r²SCAN gives Pt2B [Pnnm] a shear elastic modulus of 63 GPa and an E of 175 GPa.